Task: estimate the r2SCAN+rVV10 result for a free-standing (001) film of 6 cation layers cut from polar orthorhombic (Pca21) Hf0.5Zr0.5O2 (polar axis c, Hf and Zr in alternate planes, 1×2 cell, with 2 × (OH⁻ added on the positive face and H⁺ added on the negative face), doped with 2 Sm for Hf and 1 O vacancy per 53 Å² cell, dopants in the middle layers) (remark: not checked against measurements; the doped film is only metastable).
Answer: ECN_av(Sm) 5.9, average bond length around samarium 2.307 angstrom, average net Bader charge per Sm atom 2.12 e, nearest-neighbor Sm–Sm distance 3.51 angstrom, nearest oxygen vacancy–samarium distance 1.85 angstrom and average change in host bond vectors far from the dopant sites 0.15 angstrom